{"formula": "Na₂Pb₃ThSe₆", "sg": "C2/m", "xc": "r2SCAN+rVV10", "quadrupole coupling size (Th) [MHz]": 484, "highest NQR line (Th) [MHz]": 133}